Computed values

[DFT-r2SCAN] orthorhombic CaHfO3 (Pnma), (001) surface: valence band maximum below the vacuum level = 6.13 eV